Relaxed structures from a DFT study of these cases:
- an O vacancy with added N near the interface of amorphous ZrO2 on amorphous SiO2
- an O vacancy near the interface of amorphous ZrO2 on amorphous SiO2

They can include metastable forms and reference structures, such as a clean host or a free molecule. Learned potentials proposed many of the starting structures, and made any amorphous part.

A periodic cell (NO149Si35Zr40, charge +3, net moment 2 μB), relaxed in HSE06:
225
Lattice="11 0 0 0 11 0 0 0 24.5741" pbc="T T T"
Si 8 2.312 0.258
O 7.068 3.693 0.313
Zr 3.24 10.705 0.293
O 0.642 8.638 0.404
O 1.202 3.248 0.575
Zr 4.313 7.523 0.941
O 7.038 1.196 1.008
O 9.322 2.749 1.107
Zr 10.693 4.688 1.085
O 8.839 5.761 1.127
O 6.213 8.049 1.262
Zr 10.766 10.238 1.274
O 1.554 0.207 1.425
O 8.97 8.643 1.43
Zr 7.25 9.997 1.543
O 3.942 0.792 1.939
O 3.34 9.153 2.017
O 9.086 0.093 2.09
Zr 2.246 2.114 2.098
O 0.582 5.948 2.367
O 4.173 3.253 2.504
O 3.42 6.58 2.547
Zr 7.798 4.881 2.609
Zr 5.669 1.871 2.655
O 7.403 2.935 3.036
O 0.218 9.006 2.976
O 5.806 10.694 2.982
O 0.252 1.688 3.102
Zr 9.269 1.876 3.154
O 9.736 4.182 3.153
Zr 1.734 7.623 3.339
O 1.762 3.659 3.43
O 5.895 5.333 3.412
O 7.592 9.163 3.417
Zr 9.369 8.232 3.508
Zr 3.709 10.405 3.587
Zr 3.818 4.889 3.717
O 8.213 6.474 3.85
O 2.691 1.102 4.092
Zr 0.246 5.044 4.343
O 8.264 0.57 4.522
O 5.527 1.601 4.612
O 10.927 7.119 4.614
O 2.816 8.73 4.636
O 2.147 5.954 4.707
Zr 6.705 10.182 4.914
Zr 1.092 2.066 5.015
Zr 6.561 6.278 5.189
O 9.813 2.428 5.315
O 4.649 10.305 5.396
O 3.714 3.694 5.487
O 6.112 8.265 5.509
O 9.204 8.894 5.464
O 0.174 0.242 5.585
O 4.534 6.221 5.575
O 7.142 4.46 5.8
O 1.07 3.894 5.88
O 9.906 5.304 5.961
Zr 4.267 1.78 6.125
Zr 9.243 0.548 6.284
Zr 4.218 8.291 6.337
Zr 8.756 3.784 6.524
Zr 9.993 7.361 6.48
O 2.258 1.384 6.641
Zr 2.64 5.091 6.664
O 7.372 10.753 6.828
O 7.954 6.847 6.977
O 0.407 8.562 7.244
Zr 1.227 10.625 7.194
O 5.561 2.669 7.495
O 2.763 9.391 7.488
O 8.446 1.994 7.6
O 4.671 0.452 7.74
O 0.915 5.928 7.685
O 3.312 6.807 7.729
O 10.373 10.919 8.007
O 5.042 8.674 8.188
Zr 6.614 0.912 8.326
O 3.039 3.819 8.273
O 0.228 3.1 8.459
O 8.781 4.403 8.531
Zr 1.641 7.703 8.638
Zr 7.759 6.28 8.816
O 5.815 5.519 8.869
O 1.919 0.324 9.091
Zr 4.943 3.692 9.123
O 9.742 6.797 9.119
Zr 10.896 4.891 9.236
Zr 3.917 10.256 9.189
Zr 1.81 2.359 9.423
O 8.481 0.564 9.721
O 6.726 2.6 9.733
Zr 4.764 7.243 9.7
O 5.967 10.645 9.794
Zr 8.677 2.596 9.873
O 6.911 7.7 9.867
O 3.091 8.484 9.878
O 0.465 9.01 9.937
O 3.851 2.132 10.031
Zr 10.347 10.729 9.98
O 0.958 6.396 10.268
O 3.575 5.87 10.608
O 0.014 1.529 10.692
O 1.347 3.852 10.842
O 9.757 4.074 10.8
O 9.171 9.255 10.876
Zr 10.366 7.601 10.982
Zr 7.127 9.472 11.014
O 5.124 8.546 11.368
N 5.161 3.925 11.457
O 3.913 10.812 11.476
O 8.788 6.549 11.748
Zr 4.488 1.806 11.936
O 6.02 4.662 11.861
Zr 2.139 5.602 11.932
O 8.732 2.175 12.197
Zr 10.742 2.926 12.261
O 7.523 10.837 12.309
Si 4.216 9.472 12.353
O 0.636 7.059 12.61
O 2.778 2.182 12.758
Si 7.632 1.261 13.042
O 6.139 1.878 12.969
O 7.176 8.174 12.984
O 2.944 8.776 13.046
Si 8.297 6.99 13.206
O 0.784 4.35 13.435
O 3.268 6.064 13.489
O 5.237 9.851 13.575
O 0.344 1.709 13.684
O 9.544 7.787 13.888
Si 1.907 1.531 13.983
O 2.208 10.969 14.003
Si 0.103 7.446 14.125
O 7.717 5.864 14.187
Si 6.231 8.746 14.243
Si 2.273 9.433 14.392
O 8.026 0.985 14.587
O 5.365 7.447 14.636
O 0.826 8.78 14.61
O 9.562 4.157 14.678
Si 4.285 6.204 14.731
Si 0.125 4.625 14.932
O 4.997 4.75 14.865
O 0.292 6.222 15.134
O 7.27 9.474 15.241
O 2.504 2.224 15.283
Si 8.252 4.874 15.365
O 3.134 9.26 15.717
Si 7.948 10.89 15.774
O 7.124 3.856 15.908
Si 5.517 3.941 16.176
O 3.549 6.443 16.16
O 0.588 3.927 16.288
O 4.855 2.473 16.355
O 9.427 10.815 16.436
O 8.779 5.764 16.597
Si 3.334 2.008 16.654
O 7.037 0.331 17.029
O 3.17 0.493 17.134
O 0.387 1.412 17.157
Si 3.468 9.922 17.152
O 5.032 9.8 17.381
Si 0.919 2.916 17.521
O 5.038 4.758 17.5
Si 4.298 6.206 17.583
Si 10.096 0.59 17.702
O 2.525 2.918 17.722
O 5.504 7.25 17.796
Si 6.318 10.382 18.112
Si 8.911 5.745 18.208
O 2.691 9.121 18.298
O 9.18 1.709 18.466
O 10.28 6.478 18.626
O 7.155 9.073 18.592
O 8.762 4.245 18.757
O 3.243 6.508 18.765
O 10.423 10.498 18.846
O 0.196 3.343 18.902
O 7.75 6.548 18.921
Si 6.576 7.6 18.941
Si 9.649 3.028 19.294
O 6.013 0.232 19.445
Si 2.682 7.917 19.375
O 1.188 7.718 19.841
Si 10.694 7.207 20.002
Si 9.851 10.126 20.314
O 5.954 7.444 20.424
O 9.815 8.515 20.411
O 8.378 10.719 20.61
O 3.556 8.356 20.679
Si 6.92 0.39 20.765
O 9.464 2.855 20.904
O 7.031 1.967 21.07
O 10.57 6.112 21.205
Si 4.72 7.536 21.446
O 10.843 10.815 21.406
Si 8.171 2.768 21.869
O 4.085 6.118 21.911
O 6.152 10.707 22.011
O 7.66 4.233 22.327
Si 10.76 6.542 22.749
O 1.091 7.515 22.691
Si 0.396 0.31 22.82
O 0.977 1.837 22.793
O 5.32 8.329 22.752
O 2.582 4.038 22.978
Si 3.855 5.06 23.125
O 5.149 4.081 23.154
O 9.462 7.368 23.226
Si 6.046 9.701 23.235
O 1.7 10.275 23.172
O 8.395 1.99 23.299
Si 6.631 4.562 23.531
Si 1.943 2.754 23.724
Si 1.565 8.659 23.685
O 10.956 5.357 23.839
O 6.701 6.098 23.935
O 7.465 9.393 23.986
O 10.415 0.058 24.054
O 3.113 8.612 24.166
O 3.023 1.743 24.408
O 3.802 5.907 24.498
Zr 8.072 7.412 24.543
O 5.203 10.33 24.486

A periodic cell (NO149Si35Zr40, charge +2, net moment 1 μB), relaxed in HSE06:
225
Lattice="11 0 0 0 11 0 0 0 24.5741" pbc="T T T"
Zr 8.036 7.396 0.006
Si 7.962 2.337 0.202
O 7.012 3.684 0.184
Zr 3.234 10.727 0.261
O 0.646 8.663 0.42
O 1.167 3.248 0.545
Zr 4.314 7.582 0.889
O 7.013 1.219 0.966
O 9.284 2.774 1.063
Zr 10.636 4.658 1.082
O 8.759 5.776 1.223
O 6.222 8.028 1.241
O 1.542 0.23 1.32
Zr 10.743 10.279 1.254
O 8.974 8.665 1.422
Zr 7.242 10.037 1.532
O 3.954 0.818 1.896
O 9.047 0.113 2.045
O 3.349 9.22 1.969
Zr 2.231 2.102 2.056
O 0.58 5.934 2.312
O 4.172 3.29 2.438
O 3.412 6.665 2.478
Zr 5.661 1.899 2.673
Zr 7.818 4.93 2.789
O 0.217 1.648 3.01
O 7.38 2.953 2.997
O 0.196 9.069 2.959
O 5.835 10.765 2.994
Zr 9.259 1.891 3.129
O 9.754 4.171 3.155
Zr 1.694 7.664 3.275
O 1.705 3.611 3.388
O 7.565 9.151 3.384
O 5.905 5.384 3.464
Zr 9.354 8.255 3.479
Zr 3.88 4.963 3.589
Zr 3.736 10.436 3.567
O 2.582 1.03 3.959
O 8.228 6.523 4.011
Zr 0.311 5.036 4.308
O 8.254 0.582 4.478
O 10.925 7.142 4.539
O 2.171 5.988 4.625
O 2.791 8.743 4.575
O 5.411 1.661 4.66
Zr 1.112 2.057 4.95
Zr 6.743 10.118 4.95
O 9.943 2.41 5.253
O 3.833 3.83 5.298
O 4.719 10.162 5.322
Zr 6.602 6.207 5.393
O 9.19 8.932 5.444
O 0.269 0.213 5.556
O 7.346 4.345 5.592
O 4.521 6.274 5.555
O 6.214 8.198 5.564
O 1.202 3.884 5.85
O 10.057 5.295 5.922
Zr 9.258 0.493 6.217
Zr 4.233 8.285 6.207
Zr 4.493 2.188 6.311
Zr 9.929 7.315 6.41
O 2.375 1.486 6.636
Zr 8.9 3.737 6.551
Zr 2.745 5.173 6.564
O 7.396 10.688 6.842
O 8.043 6.662 7.018
Zr 1.198 10.47 7.141
O 0.416 8.46 7.202
O 8.421 1.918 7.333
O 2.827 9.352 7.402
O 5.924 2.792 7.652
O 3.337 6.83 7.714
O 4.729 0.614 7.77
O 3.464 3.731 7.845
O 1.072 5.782 7.838
O 10.379 10.913 7.963
O 5.112 8.69 8.079
Zr 6.774 0.966 8.393
O 5.769 5.708 8.365
O 0.44 3.037 8.523
O 9.074 4.365 8.483
Zr 2.184 2.238 8.61
Zr 1.648 7.645 8.656
O 2.055 0.236 8.911
Zr 7.799 6.032 8.979
Zr 4.006 10.215 9.043
O 9.8 6.717 9.245
Zr 5.202 3.867 9.332
Zr 10.996 4.769 9.363
Zr 4.883 7.247 9.45
O 6.107 10.445 9.665
O 8.499 1.016 9.762
O 3.164 8.383 9.812
O 3.682 2.333 9.921
O 6.899 7.584 9.885
O 0.428 9.067 9.87
Zr 10.235 10.823 9.96
O 6.165 2.18 10.213
O 7.057 4.52 10.166
O 1.083 6.481 10.359
Zr 8.15 2.856 10.652
N 3.944 5.319 10.733
O 9.097 9.326 10.84
O 1.449 4.038 10.903
Zr 10.387 7.672 10.943
O 0.136 1.158 11.015
O 9.907 3.855 10.994
Zr 7.06 9.377 11.065
O 4.47 4.292 11.391
O 5.087 8.488 11.353
O 3.965 10.824 11.397
Zr 4.281 1.849 11.752
O 8.842 6.635 11.821
Zr 0.298 2.803 12.098
Zr 2.019 5.644 12.11
Si 4.193 9.461 12.299
O 7.271 10.873 12.309
O 8.197 2.317 12.521
O 2.482 2.106 12.639
O 0.541 7.088 12.693
O 2.846 8.862 12.96
O 5.681 1.812 13.096
O 7.162 8.157 13.05
Si 7.193 1.222 13.191
Si 8.304 6.989 13.278
O 0.898 4.442 13.489
O 3.298 6.138 13.531
O 5.16 9.76 13.59
O 0.31 1.921 13.905
Si 1.852 1.539 14.067
O 9.479 7.756 14.1
O 2.064 10.972 14.113
O 7.699 5.794 14.163
Si 0.05 7.438 14.233
Si 6.175 8.699 14.283
Si 2.239 9.424 14.378
O 7.614 0.934 14.714
O 5.388 7.375 14.715
O 0.815 8.759 14.684
O 9.601 4.202 14.833
Si 4.292 6.164 14.795
O 4.972 4.693 14.919
Si 0.17 4.611 14.976
O 2.706 2.229 15.217
O 0.326 6.212 15.22
O 7.167 9.41 15.336
Si 8.259 4.907 15.414
O 3.19 9.198 15.645
Si 7.799 10.838 15.866
O 7.143 3.879 15.974
Si 5.538 3.898 16.226
O 3.555 6.404 16.222
O 0.714 3.888 16.294
O 4.957 2.4 16.427
O 9.341 10.858 16.377
Si 3.424 1.938 16.637
O 8.678 5.897 16.622
O 3.217 0.41 17.049
O 0.391 1.36 17.113
Si 3.448 9.83 17.11
O 6.981 0.218 17.196
Si 0.973 2.841 17.508
O 4.976 9.642 17.499
Si 10.061 0.584 17.645
O 4.995 4.672 17.553
Si 4.306 6.14 17.636
O 2.576 2.79 17.721
O 5.569 7.114 17.849
Si 8.938 5.783 18.211
O 2.573 9.055 18.209
Si 6.241 10.258 18.241
O 9.183 1.72 18.419
O 10.31 6.527 18.61
O 8.868 4.249 18.656
O 7.115 8.983 18.723
O 3.248 6.493 18.802
O 10.353 10.479 18.789
O 0.259 3.265 18.896
Si 6.584 7.487 19.036
O 7.809 6.493 19.072
Si 9.692 3.019 19.251
Si 2.665 7.915 19.356
O 5.904 0.129 19.551
O 1.205 7.697 19.911
Si 10.692 7.223 20.017
Si 9.821 10.144 20.283
O 9.822 8.536 20.413
O 5.919 7.304 20.489
O 3.595 8.432 20.595
O 8.341 10.713 20.595
Si 6.891 0.391 20.796
O 9.467 2.864 20.854
O 7.031 1.979 21.002
O 10.52 6.125 21.209
O 10.817 10.868 21.346
Si 4.664 7.563 21.449
Si 8.168 2.78 21.815
O 3.921 6.212 21.93
O 6.167 10.789 22.105
O 7.642 4.247 22.232
O 1.044 7.501 22.718
O 5.292 8.378 22.727
Si 0.368 0.318 22.781
O 0.956 1.844 22.766
Si 10.697 6.548 22.76
O 2.538 4.071 22.974
O 5.117 4.152 23.015
Si 3.807 5.1 23.111
O 1.661 10.271 23.118
O 8.393 2.004 23.244
O 9.422 7.395 23.241
Si 6.051 9.71 23.262
Si 6.607 4.582 23.433
Si 1.916 2.767 23.7
Si 1.53 8.672 23.675
O 10.855 5.342 23.834
O 6.707 6.117 23.836
O 10.381 0.049 24.006
O 7.469 9.386 23.988
O 3.091 8.634 24.117
O 3.021 1.766 24.356
O 3.824 5.911 24.505
O 5.212 10.285 24.538

A periodic cell (NO149Si35Zr40, charge +2, net moment 1 μB), relaxed in HSE06:
225
Lattice="11 0 0 0 11 0 0 0 24.5741" pbc="T T T"
Zr 8.02 7.371 0.055
Si 7.971 2.337 0.203
O 6.994 3.652 0.155
Zr 3.232 10.733 0.266
O 0.666 8.659 0.452
O 1.156 3.261 0.561
Zr 4.309 7.581 0.893
O 7.027 1.211 0.97
O 9.286 2.778 1.077
Zr 10.607 4.662 1.119
O 1.54 0.237 1.338
O 8.72 5.773 1.323
O 6.215 8.028 1.253
Zr 10.748 10.278 1.265
O 8.977 8.669 1.443
Zr 7.248 10.044 1.534
O 3.948 0.831 1.901
O 3.349 9.228 1.967
O 9.057 0.116 2.059
Zr 2.226 2.116 2.066
O 0.57 5.942 2.34
O 4.179 3.305 2.454
O 3.407 6.667 2.483
Zr 5.664 1.908 2.67
Zr 7.824 4.944 2.945
O 0.222 1.656 3.029
O 7.379 2.957 2.996
O 0.199 9.079 2.981
O 5.829 10.773 2.989
Zr 9.262 1.897 3.138
O 9.771 4.161 3.205
Zr 1.685 7.664 3.277
O 1.711 3.623 3.403
O 7.561 9.166 3.394
O 5.897 5.42 3.523
Zr 9.351 8.279 3.504
Zr 3.883 4.972 3.606
Zr 3.729 10.448 3.561
O 2.594 1.049 3.985
O 8.241 6.58 4.119
Zr 0.322 5.046 4.343
O 8.252 0.594 4.481
O 2.18 6.002 4.643
O 10.921 7.149 4.565
O 2.791 8.75 4.576
O 5.415 1.665 4.661
Zr 6.731 10.14 4.946
Zr 1.11 2.064 4.968
O 9.951 2.406 5.279
O 3.848 3.845 5.325
O 4.707 10.182 5.32
O 7.447 4.368 5.468
Zr 6.591 6.229 5.485
O 9.202 8.973 5.47
O 0.275 0.211 5.568
O 4.514 6.292 5.608
O 6.203 8.213 5.562
O 1.222 3.894 5.857
O 10.084 5.297 5.992
Zr 9.259 0.473 6.216
Zr 4.212 8.317 6.202
Zr 4.462 2.167 6.301
Zr 9.915 7.327 6.423
Zr 8.909 3.732 6.564
Zr 2.758 5.187 6.589
O 2.357 1.503 6.674
O 7.394 10.676 6.835
O 8.032 6.642 7.074
O 0.419 8.442 7.22
Zr 1.194 10.479 7.16
O 8.403 1.91 7.321
O 2.823 9.374 7.413
O 5.904 2.823 7.616
O 3.357 6.848 7.749
O 4.742 0.613 7.756
O 3.435 3.737 7.889
O 1.105 5.771 7.851
O 10.361 10.876 7.969
O 5.118 8.734 8.069
Zr 6.773 0.963 8.377
O 0.366 3.024 8.435
O 5.77 5.702 8.387
O 8.995 4.304 8.545
Zr 2.134 2.275 8.659
Zr 1.649 7.638 8.68
O 2.037 0.263 8.931
Zr 7.802 6.026 9.058
Zr 3.993 10.27 9.072
Zr 5.205 3.825 9.312
Zr 10.991 4.745 9.342
O 9.828 6.671 9.256
Zr 4.895 7.312 9.402
O 6.103 10.464 9.667
O 8.503 0.994 9.752
O 3.171 8.419 9.812
O 3.725 2.271 9.904
O 6.901 7.619 9.866
O 0.433 9.028 9.891
Zr 10.209 10.786 9.964
O 6.213 2.198 10.127
O 6.995 4.545 10.248
O 1.123 6.42 10.366
Zr 8.167 2.882 10.594
O 3.94 5.314 10.558
O 1.446 3.907 10.781
O 9.104 9.284 10.852
O 0.106 1.133 11.01
O 9.912 3.888 11.001
Zr 10.422 7.625 10.976
Zr 7.065 9.396 11.065
O 5.087 8.51 11.347
O 3.972 10.862 11.388
N 4.092 4.342 11.503
Zr 4.213 1.926 11.793
O 8.812 6.609 11.776
Zr 2.127 5.509 12.05
Zr 0.253 2.773 12.082
Si 4.2 9.501 12.289
O 7.303 10.886 12.302
O 8.214 2.328 12.468
O 2.4 2.027 12.649
O 0.583 7.024 12.668
O 5.69 1.83 13.049
O 7.178 8.17 13.033
O 2.847 8.938 12.961
Si 7.207 1.245 13.16
Si 8.31 6.988 13.245
O 0.935 4.405 13.434
O 3.292 6.22 13.489
O 5.184 9.79 13.57
O 0.236 1.961 13.926
O 9.52 7.741 14.024
Si 1.762 1.513 14.095
O 7.703 5.816 14.155
Si 0.084 7.372 14.194
O 1.872 10.944 14.188
Si 6.19 8.72 14.262
Si 2.223 9.418 14.395
O 7.614 0.965 14.693
O 5.395 7.401 14.693
O 0.859 8.655 14.718
O 9.585 4.176 14.756
Si 4.283 6.205 14.758
Si 0.163 4.551 14.917
O 4.947 4.722 14.87
O 2.682 2.196 15.198
O 0.312 6.142 15.184
O 7.179 9.432 15.316
Si 8.268 4.899 15.38
O 3.218 9.25 15.637
Si 7.792 10.866 15.849
O 7.126 3.891 15.925
O 0.682 3.839 16.25
Si 5.52 3.923 16.175
O 3.549 6.438 16.187
O 4.937 2.425 16.376
O 9.329 10.875 16.374
Si 3.414 1.951 16.621
O 8.721 5.851 16.605
O 3.225 0.434 17.078
O 0.397 1.342 17.124
Si 3.444 9.852 17.12
O 6.958 0.236 17.172
Si 0.962 2.836 17.493
O 4.985 4.696 17.505
O 4.964 9.653 17.53
Si 10.058 0.577 17.65
Si 4.301 6.165 17.6
O 2.567 2.818 17.693
O 5.566 7.133 17.818
Si 8.94 5.767 18.204
O 2.552 9.063 18.199
Si 6.244 10.276 18.238
O 9.184 1.714 18.425
O 10.311 6.498 18.63
O 8.841 4.241 18.676
O 7.121 8.997 18.706
O 3.246 6.506 18.77
O 10.35 10.468 18.789
O 0.248 3.279 18.874
O 7.803 6.505 19.026
Si 6.58 7.501 19.008
Si 9.688 3.017 19.252
Si 2.658 7.919 19.343
O 5.925 0.144 19.552
O 1.208 7.676 19.916
Si 10.693 7.206 20.031
Si 9.83 10.135 20.289
O 9.83 8.528 20.419
O 5.914 7.307 20.461
O 3.594 8.436 20.577
O 8.352 10.705 20.604
Si 6.907 0.389 20.804
O 9.486 2.858 20.857
O 7.05 1.974 21.017
O 10.508 6.125 21.238
Si 4.665 7.567 21.432
O 10.828 10.861 21.352
Si 8.189 2.778 21.823
O 3.913 6.22 21.919
O 6.182 10.782 22.11
O 7.651 4.244 22.227
O 1.024 7.503 22.741
O 5.296 8.375 22.712
Si 0.365 0.317 22.791
O 0.946 1.845 22.785
Si 10.672 6.556 22.789
O 2.528 4.08 22.983
O 5.112 4.161 22.99
Si 3.802 5.107 23.101
O 1.659 10.272 23.136
O 8.428 2.005 23.251
O 9.4 7.403 23.275
Si 6.054 9.702 23.264
Si 6.605 4.571 23.422
Si 1.904 2.778 23.716
Si 1.531 8.67 23.692
O 6.714 6.103 23.843
O 10.817 5.353 23.873
O 10.378 0.034 24.014
O 7.462 9.371 24.008
O 3.095 8.633 24.116
O 3.01 1.779 24.372
O 3.828 5.916 24.497
O 5.204 10.287 24.53

A periodic cell (NO149Si35Zr40, charge +1), relaxed in HSE06:
225
Lattice="11 0 0 0 11 0 0 0 24.5741" pbc="T T T"
O 6.993 3.63 0.137
Zr 8.019 7.355 0.088
Si 7.972 2.319 0.208
Zr 3.235 10.718 0.296
O 0.669 8.645 0.468
O 1.153 3.255 0.572
Zr 4.303 7.565 0.921
O 7.03 1.191 0.969
O 9.283 2.76 1.084
Zr 10.589 4.65 1.14
O 1.529 0.227 1.346
O 8.699 5.751 1.346
O 6.21 8.015 1.263
Zr 10.744 10.258 1.288
O 8.975 8.656 1.467
Zr 7.254 10.038 1.557
O 3.942 0.816 1.924
O 3.362 9.227 1.982
O 9.055 0.105 2.072
Zr 2.218 2.104 2.087
O 0.548 5.93 2.349
O 4.17 3.29 2.458
O 3.39 6.659 2.491
Zr 5.652 1.895 2.708
O 0.216 1.649 3.041
O 7.37 2.939 3.001
Zr 7.806 4.934 2.996
O 0.194 9.069 3
O 5.831 10.762 3.007
Zr 9.258 1.889 3.155
O 9.765 4.141 3.213
Zr 1.687 7.664 3.318
O 1.712 3.619 3.401
O 7.562 9.161 3.416
O 5.875 5.416 3.535
Zr 9.348 8.269 3.549
Zr 3.866 4.952 3.614
Zr 3.728 10.437 3.599
O 2.577 1.032 4.001
O 8.231 6.579 4.131
Zr 0.315 5.037 4.348
O 8.25 0.583 4.495
O 2.179 5.992 4.643
O 10.931 7.14 4.594
O 2.784 8.752 4.593
O 5.369 1.657 4.681
Zr 1.1 2.054 4.993
Zr 6.732 10.129 4.976
O 9.941 2.399 5.288
O 3.843 3.85 5.327
O 4.712 10.161 5.347
O 7.455 4.364 5.422
Zr 6.577 6.221 5.532
O 9.204 8.95 5.502
O 0.264 0.208 5.583
O 4.506 6.299 5.644
O 6.219 8.202 5.59
O 1.215 3.891 5.844
O 10.063 5.276 5.981
Zr 9.254 0.467 6.238
Zr 4.239 8.31 6.284
Zr 4.426 2.173 6.354
Zr 9.945 7.302 6.471
Zr 8.891 3.727 6.563
Zr 2.744 5.186 6.598
O 2.326 1.497 6.705
O 7.393 10.677 6.855
O 8.037 6.635 7.064
O 0.407 8.493 7.225
Zr 1.215 10.526 7.19
O 8.385 1.912 7.321
O 2.805 9.362 7.439
O 5.878 2.834 7.615
O 4.74 0.596 7.764
O 1.035 5.831 7.76
O 3.338 6.821 7.785
O 3.388 3.712 7.869
O 10.369 10.911 7.989
O 5.09 8.704 8.119
O 5.787 5.713 8.335
Zr 6.748 1.002 8.386
O 0.341 3.052 8.354
O 8.97 4.313 8.537
Zr 1.641 7.661 8.653
Zr 2.102 2.298 8.76
O 2.055 0.279 8.96
Zr 7.776 6.047 9.056
Zr 4.023 10.232 9.103
O 9.813 6.706 9.195
Zr 10.968 4.747 9.282
Zr 5.162 3.903 9.351
Zr 4.825 7.202 9.534
O 6.12 10.482 9.661
O 8.502 1.025 9.757
O 3.144 8.407 9.84
O 3.746 2.292 9.904
O 6.848 7.59 9.914
O 0.43 9.04 9.897
Zr 10.195 10.798 9.971
O 6.203 2.232 10.157
O 7 4.573 10.252
O 1.101 6.389 10.295
Zr 8.154 2.909 10.597
N 3.962 5.346 10.557
O 1.466 3.838 10.672
O 9.094 9.271 10.829
Zr 10.428 7.617 10.943
O 0.136 1.147 10.975
O 9.925 3.906 10.972
Zr 7.06 9.396 11.044
O 5.079 8.572 11.355
O 4.004 10.925 11.414
O 4.282 4.302 11.532
O 8.813 6.588 11.734
Zr 4.256 2.031 11.798
Zr 2.244 5.504 11.897
Zr 0.262 2.794 12.052
Si 4.223 9.572 12.311
O 7.326 10.88 12.292
O 8.243 2.325 12.466
O 2.421 2.045 12.637
O 0.65 7.029 12.592
O 7.197 8.169 13.018
O 2.88 8.979 12.974
O 5.725 1.835 13.067
Si 7.234 1.238 13.153
Si 8.334 6.989 13.204
O 0.962 4.387 13.368
O 3.301 6.194 13.443
O 5.216 9.813 13.598
O 0.243 1.969 13.898
O 9.576 7.745 13.931
Si 1.769 1.525 14.067
O 7.737 5.838 14.149
Si 0.139 7.355 14.113
O 1.843 10.954 14.198
Si 6.211 8.711 14.251
Si 2.231 9.435 14.396
O 7.651 0.939 14.684
O 9.602 4.166 14.705
Si 4.287 6.194 14.706
O 5.4 7.394 14.662
O 0.89 8.628 14.697
Si 0.191 4.534 14.839
O 4.96 4.716 14.842
O 0.328 6.125 15.112
O 2.694 2.19 15.183
O 7.206 9.4 15.32
Si 8.3 4.893 15.35
O 3.218 9.283 15.649
Si 7.81 10.843 15.842
O 7.145 3.897 15.898
Si 5.538 3.93 16.147
O 3.554 6.435 16.141
O 0.686 3.837 16.198
O 4.946 2.437 16.37
O 9.341 10.853 16.389
Si 3.419 1.968 16.609
O 8.769 5.819 16.591
O 3.231 0.46 17.102
O 0.4 1.35 17.111
Si 3.438 9.876 17.133
O 6.963 0.223 17.158
Si 0.959 2.854 17.454
O 5.006 4.714 17.474
Si 10.074 0.576 17.649
Si 4.304 6.176 17.555
O 4.952 9.668 17.557
O 2.564 2.846 17.668
O 5.561 7.155 17.788
Si 8.948 5.753 18.193
O 2.538 9.078 18.202
Si 6.248 10.283 18.24
O 9.192 1.71 18.421
O 10.314 6.478 18.645
O 8.823 4.235 18.691
O 3.245 6.512 18.726
O 7.114 8.999 18.715
O 0.241 3.301 18.834
O 10.385 10.48 18.798
O 7.799 6.509 18.979
Si 6.571 7.498 18.988
Si 9.693 3.017 19.245
Si 2.66 7.914 19.326
O 5.949 0.161 19.552
O 1.219 7.65 19.916
Si 10.7 7.194 20.04
Si 9.855 10.134 20.292
O 5.907 7.272 20.438
O 9.847 8.526 20.41
O 3.603 8.422 20.558
O 8.376 10.705 20.594
Si 6.932 0.388 20.807
O 9.51 2.852 20.853
O 7.077 1.973 21.019
O 10.501 6.125 21.254
Si 4.669 7.554 21.422
O 10.846 10.851 21.365
Si 8.217 2.773 21.828
O 3.908 6.217 21.922
O 6.214 10.774 22.109
O 7.674 4.239 22.223
O 5.306 8.376 22.685
Si 0.374 0.301 22.813
O 0.953 1.832 22.801
Si 10.662 6.554 22.81
O 1.018 7.497 22.754
O 2.539 4.065 22.996
O 5.125 4.16 22.966
Si 3.812 5.098 23.105
O 1.667 10.257 23.152
O 8.45 1.997 23.253
O 9.393 7.405 23.294
Si 6.062 9.693 23.265
Si 6.618 4.562 23.414
Si 1.908 2.768 23.736
Si 1.535 8.656 23.711
O 6.727 6.093 23.837
O 10.803 5.346 23.886
O 10.38 0.011 24.025
O 7.458 9.356 24.025
O 3.099 8.61 24.132
O 3.013 1.767 24.391
O 3.847 5.9 24.503
O 5.196 10.285 24.512
